Calculated properties

F$_{6}$K$_{2}$PuRb (P2$_{1}$/c, #14) was studied in r2SCAN+U, where its magnitude of the Pu spin magnetic moment with spin-orbit coupling equals 4.22 μB and its total spin moment (SOC included) equals 4.86 μB per formula unit.
Within r2SCAN, Mn$_{3}$PtRh$_{2}$ (P-3m1, #164) is found to have a magnitude of the Mn spin magnetic moment with spin-orbit coupling of 3.95 μB and a magnitude of the Pt spin magnetic moment with spin-orbit coupling of 0.46 μB.
Within r2SCAN+rVV10, K$_{2}$PaPo$_{3}$ (C2/m, #12) is found to have a magnitude of the Pa spin magnetic moment with spin-orbit coupling of 1.04 μB.
Within r2SCAN, Fe$_{2}$GaPt$_{8}$ (C2/m, #12) is found to have a magnitude of the Fe spin magnetic moment with spin-orbit coupling of 3.42 μB and a total spin moment (SOC included) of 8.37 μB per formula unit.